DFT results

Within WC, ZnAl in Fd-3m (on the lattice of LiAl) is found to have a mean Fermi velocity ⟨v$_F$⟩ of 13.48 10⁵ m/s. ZrMoN$_2$ in No. 12 (biaxial ε$_∥$ = +1.6%, (001) plane) was studied in GGA-PBEsol, where its energy difference ΔE with respect to the unstrained lattice equals 6.606 meV atom⁻¹ and its average in-plane stress (σ$_{xx}$ + σ$_{yy}$)/2 (tensile > 0) equals 6.371 GPa. Ba$_3$SrBi$_2$O$_9$ in No. 164 was studied in GGA-PBEsol, where its electronic DOS in a window of about ±0.4 eV centered on the Fermi energy equals 0.066 states/eV per atom. GaAlAs$_2$ in No. 156 was studied in GGA-PBEsol, where its minimum optical phonon frequency ω$_{min}$ at the Γ point (imaginary modes negative) equals 52.09 cm⁻¹. In$_6$P$_5$As in No. 156 was studied in r2SCAN+rVV10, where its calculated VBM–CBM gap equals 0.59 eV. 27R-SiC in R3m (+0.8% uniaxial strain along [11-20]) was studied in GFN1-xTB (tight binding), where its harmonic mean of the directional hole effective masses equals 0.931 m₀. Experimentally, unstrained SiC (4H, P63mc) has a hole mass of 1 m_e (300 K). HfSnO$_4$ in No. 166 was studied in LAK (remark: doubtful: it includes the strain energy of another functional's geometry), where its formation enthalpy equals -2.77 eV/atom. Within DFT-LDA, HfZrC2 in P4/mmm is found to have an atomic volume of 12.2 Å³ per atom. Within GGA-PBEsol, Li$_2$NbBiO$_6$ in No. 148 is found to have a lattice constant a of 5.210 Å, a unit-cell parameter c of 14.31 Å, a density of 6.095 g/cm3 and a mean nearest-neighbour distance of 1.972 Å. Within GGA-PBE, Al$_6$As$_2$PSb$_3$ in No. 157 is found to have an atomic volume of 26.2 Å³ per atom. Within r²SCAN, AgCuIn$_4$ in No. 97 (under uniaxial strain of +2% in the [001] direction) is found to have an atomic volume of 21.0 Å³ per atom. Within PET-OMat-S (machine-learned potential), AgZn$_2$GaO$_4$ in No. 10 (under uniaxial strain of +2.4% in the [001] direction) is found to have an atomic volume of 11.8 Å³ per atom.